We ran PET-OMAD-S (machine-learned potential) on ordered Cd0.25Zn0.75Se0.5S0.25Te0.25 (space group Cm, monoclinic) and found that its ΔHf is -0.55 eV per atom. We ran RPA@r²SCAN on CaRhN (space group P4/mmm, tetragonal) and found that its ΔHf is -0.55 eV per atom. We ran vdW-DF2 on Ga2B2As3Sb (space group R3m, rhombohedral) and found that its ΔHf is 0.10 eV per atom. When GaAlBAs3 (space group P3m1, trigonal) is calculated with SCAN (remark: doubtful: it includes the strain energy of another functional's geometry), the ΔHf is -0.16 eV per atom. We ran AM05 on YNi2In4 (space group I4/mmm, tetragonal) and found that its ΔHf is -0.10 eV per atom. When Sr3Ca2Bi2O2 (space group P-4m2, tetragonal) is calculated with vdW-DF-cx, the ΔHf is -1.92 eV per atom. When ordered MgSn0.75Ge0.25Sb2 (space group P1, triclinic) is calculated with GGA-PBEsol, the ΔHf is -0.07 eV per atom. We ran LDA on Mo3Ru2Ni (space group P-6m2, hexagonal) (remark: doubtful: it includes the strain energy of another functional's geometry) and found that its ΔHf is 0.10 eV per atom. We ran PET-OMat-S (machine-learned potential) on AuSnAs (space group R3m, rhombohedral) and found that its ΔHf is -0.02 eV per atom. When Hg6S5Se (space group P31m, trigonal) is calculated with PBEsol+D3 (remark: doubtful: it includes the strain energy of another functional's geometry), the ΔHf is -0.23 eV per atom. When Ca2AlO4 (space group I4/mmm, tetragonal) is calculated with LDA (remark: doubtful: it includes the strain energy of another functional's geometry), the ΔHf is -3.07 eV per atom. When CdPbS2 (space group P4/mmm) is calculated with MS-PBEl, the ΔHf is -0.38 eV per atom.